Calculated properties

Formula & Space group & Case & Functional & Local magnetic moment on In [μ_B] \\
\hline
Co & Fm3̄m & In impurity on the (111) surface, unreconstructed, with the B step (close-packed, with a triangular microfacet), on the vicinal (332) surface with terraces 11.3 Å wide, one In per 7.3 Å of step, with In as an adatom on the terrace, in an fcc hollow & r2SCAN+rVV10 on rescaled PBEsol geometries & 0.2 \\